Ti6C5 (110) surface (C2/m), 4.4 Å thick by HSE06 => computed E_gap 0.0 eV